Calculated properties

- Si, germanium–hydrogen complex (Ge$_{Si}$–H$_{i}$), charge -1, C3v symmetry, atom: the defect's H, with 1 Si as neighbours: r²SCAN ω$_E$ (stiffest axis, all other atoms clamped) 1286 1/cm, middle principal Einstein frequency of the atom with the rest of the lattice held fixed 766 1/cm, ν̃_E (softest axis, all other atoms fixed) 765 1/cm
- alpha-quartz SiO2 (space group P3221), N on O's site next to Sn on Si's site, charge -1, C1 symmetry, atom: the defect's N, with 1 Si and 1 Sn as neighbours: RPBE at r2SCAN's lattice ω$_E$ (stiffest axis, all other atoms clamped) 959 1/cm
- 3C-SiC (space group F-43m), P on Si's site next to a vacancy of C, 3C polytype, charge +2, C3v symmetry, atom: the defect's P, with 3 C as neighbours: HSE06 at r2SCAN's lattice ω$_E$ (stiffest axis, all other atoms clamped) 470 1/cm